* N₄NbTi₂V (space group R3m, no. 160): PBEsol atomic volume 9 Å3/atom
* GaMg₃O₆Sc (space group R3m, no. 160), +1.5% shear strain between [1-100] and [0001]: PET-OMat-S (machine-learned potential) strain energy per atom 0.520 meV atom⁻¹, τ 0.910 GPa
* Sn2CGe (space group P3m1): PBEsol minimum optical phonon frequency ω_min at the Γ point (imaginary modes negative) 42.68 cm^-1
* AlLu₂O₆Sc (space group R3̄, no. 148): PET-OMAD-S (machine-learned potential) atomic volume 11 Å3/atom
* Ba2MnHgS4 (space group P4/mmm), +4.5% shear strain between [100] and [001]: optB86b-vdW density of states within about 0.2 eV of the Fermi energy 0.247 states/eV per atom, spin polarization ratio near the Fermi energy -71.37 %, largest atomic spin magnetic moment 3.792 μB
* Ta2GeTe (space group Imm2), +1.5% biaxial strain in the (010) plane: PBEsol density of states within about 0.2 eV of the Fermi energy 0.248 states/eV per atom, average Fermi velocity 3.851 10⁵ m/s, strain energy per atom 5.866 meV atom⁻¹, mean in-plane stress σ_∥ (positive = tensile) 3.282 GPa
* Mo5B6 (space group Cmmm), +3% biaxial strain in the (010) plane, other dimensions held: PET-OMat-S (machine-learned potential) strain energy per atom 35.26 meV atom⁻¹, mean in-plane stress σ_∥ (positive = tensile) 17.75 GPa
* Ge₂HfO₈Zr (space group I4̄, no. 82), -3% biaxial strain in the (001) plane, other dimensions held: r2SCAN average nearest-neighbor distance 1.802 Å, shortest bond length from Ge to its first coordination sphere 1.745 Å, longest Ge bond length in the first coordination shell 1.746 Å
* MoNbSe₈W₂ (space group Imm2, no. 44), at 4.5 GPa: PBE+D3(BJ) atomic volume 19 Å3/atom
* As₂B₂InP (space group P3m1, no. 156): r2SCAN enthalpy of formation 0.1 eV atom⁻¹
* Cu₃MgO₄ (space group P4mm, no. 99), on the lattice of MgSn3O4: rev-vdW-DF2 average nearest-neighbor distance 1.947 Å, mean bond length between the Cu site and its 4 nearest neighbours 1.946 Å
* BaO₆SrZr₂ (space group Amm2, no. 38), started as Cm: r2SCAN computed minimum vertical band gap 4.058 eV